formula; symmetry; system; functional; remark; result
orthorhombic YScTa2Ga4As4; C222, No. 21; -; PBEsol; -; electronic density of states near the Fermi level (within about 0.4 eV) 0.440 states/eV per atom
rhombohedral ZnSiAs2; R3m, No. 160; -; revPBE; -; electronic density of states near the Fermi level (within about 0.4 eV) 0.155 states/eV per atom
cubic Ni3S4; Fd-3m, No. 227; point defect Ga_Ni (6-fold site), 16.7% Ga doping; PBE; -; electronic density of states near the Fermi level (within about 0.4 eV) 0.627 states/eV per atom
trigonal CoNi2Si6; P-3m1, No. 164; point defect Fe_Ni, 25% Fe doping; PBEsol; -; electronic density of states near the Fermi level (within about 0.4 eV) 0.272 states/eV per atom
tetragonal Mo2CuAl5; P4/mmm, No. 123; -; PW91+SOC; -; electronic density of states near the Fermi level (within about 0.4 eV) 0.182 states/eV per atom
tetragonal Ru2Al3; I4/mmm, No. 139; -; LDA; -; electronic density of states near the Fermi level (within about 0.4 eV) 0.321 states/eV per atom
rock-salt ZrN; Fm-3m; -; r²SCAN+rVV10; -; electronic density of states near the Fermi level (within about 0.4 eV) 0.324 states/eV per atom
rhombohedral ScTiC2; R-3m, No. 166; point defect Hf_Sc, 25% Hf doping; PW91+SOC; -; electronic density of states near the Fermi level (within about 0.4 eV) 0.352 states/eV per atom
TiNbCN; I-4m2; B substituting for N (next to 4 Nb and 2 Ti), 25% B; PBE; -; electronic density of states near the Fermi level (within about 0.4 eV) 0.329 states/eV per atom
tetragonal FeCoPt6Ni4; I4/mmm, No. 139; -; PBE; -; "electronic density of states near the Fermi level (within about 0.4 eV) 1.216 states/eV per atom; spin polarization near the Fermi level -36.65 %; largest on-site spin moment 3.019 μ_B"
Ti6CP5; P2/m; O substituting for P (site 2 of 3), 10% O; PBEsol; -; electronic density of states near the Fermi level (within about 0.4 eV) 0.568 states/eV per atom
monoclinic IrCo2NiSi4; Pm, No. 6; -; BLYP; -; electronic density of states near the Fermi level (within about 0.4 eV) 0.378 states/eV per atom
Ga2AlBi3; P3m1; -; PBEsol; doubtful; electronic density of states near the Fermi level (within about 0.4 eV) 0.091 states/eV per atom
trigonal Ti3Nb3Al2C4; P3m1, No. 156; point defect Hg_Al (next to 6 Al and 6 Nb), 12.5% Hg doping; PBEsol; -; electronic density of states near the Fermi level (within about 0.4 eV) 0.337 states/eV per atom
TaNbAl6; Cmmm; Hf substituting for Nb, under -0.75% of biaxial strain in the (010) plane ({001} on the underlying tetragonal axes), 1 in 4; PBEsol; -; electronic density of states near the Fermi level (within about 0.4 eV) 0.195 states/eV per atom
triclinic Hf6Zr8ON13; P-1, No. 2; -; r²SCAN+D3(BJ)-ATM; -; electronic density of states near the Fermi level (within about 0.4 eV) 0.304 states/eV per atom
WSnS2Se2; P3m1; Mo substituting for W, 1 in 4; r²SCAN+rVV10; -; electronic density of states near the Fermi level (within about 0.4 eV) 0.147 states/eV per atom
hexagonal TaW2N3; P-6m2, No. 187; -; LAK; -; electronic density of states near the Fermi level (within about 0.4 eV) 0.451 states/eV per atom
rhombohedral Ni3SnPbS2; R-3m, No. 166; -; PBE; doubtful; electronic density of states near the Fermi level (within about 0.4 eV) 0.480 states/eV per atom
tetragonal SrYCoO4; I4mm, No. 107; -; PBE; -; electronic density of states near the Fermi level (within about 0.4 eV) 0.282 states/eV per atom
cubic La3Sn; Pm-3m, No. 221; point defect Bi_Sn, substitution level 1/8; PBE; -; electronic density of states near the Fermi level (within about 0.4 eV) 1.201 states/eV per atom
orthorhombic WSnSe4; Imma, No. 74; -; PBEsol; -; electronic density of states near the Fermi level (within about 0.4 eV) 0.433 states/eV per atom
Mn3Fe3Sb2P; P-6; -; revTPSS; -; "electronic density of states near the Fermi level (within about 0.4 eV) 0.569 states/eV per atom; spin polarization near the Fermi level -15.55 %; largest on-site spin moment 3.194 μ_B"
RuCo3Si4; R3; neutral Co-on-Ru antisite, 32-atom cell; PBEsol; doubtful; "electronic density of states near the Fermi level (within about 0.4 eV) 0.487 states/eV per atom; spin polarization near the Fermi level -14.90 %"